Compound & System & Method & Interatomic distance between bonded Br atoms [angstrom] \\
\hline
gaseous bromine (Br2) & Br atom (bonded to Br; one of 2 alike), isolated molecule & r2SCAN+rVV10 & 2.29 \\